rev-vdW-DF2 predicts that N2H4* + F* → NH2NH* + HF* over Ru(0001) at an F precoverage of 11.8 per nm² (1.02 nm² cell) (remark: this method missed its lab check on clean surfaces' barriers; it binds differently on the clean surface) has an energy of the transition state less that on the clean surface, both relative to the gas of 0.23 eV. r2SCAN+rVV10//rev-vdW-DF2 predicts that the reaction Ir(C2H4)* → Ir* + C2H4* on Ir(111) precovered with 5.8 N per nm² (1.03 nm² cell) (remark: the same calculation in rev-vdW-DF2 missed its lab check on clean surfaces' barriers; the surface itself rearranges; the clean surface was searched harder than the layer; only an estimate, as no saddle converged) has an energy of the transition state less that on the clean surface, both relative to the gas of 1.60 eV.